Calculated properties

C₇H₆As₂ (space group P2₁, monoclinic) was studied in HSE06+D3, where its mean distance from the As site to its first shell of neighbours equals 1.660 Å.

C6H14Cl4CoAs2 (space group P21/c) was studied in r2SCAN+D3(BJ), where its mean distance from the As site to its first shell of neighbours equals 1.480 Å.

Within PBEsol, Ir₂As₅O₁₂ (space group C2/m, monoclinic) is found to have a mean distance from the As site to its first shell of neighbours of 2.345 Å.

Within HSE06+D3, C₁₈H₁₀Cl₂As₂ (space group P2₁/c, monoclinic) is found to have a mean distance from the As site to its first shell of neighbours of 1.528 Å.

AsO₂ (space group C2/c, monoclinic) was studied in PBEsol, where its mean distance from the As site to its first shell of neighbours equals 1.898 Å.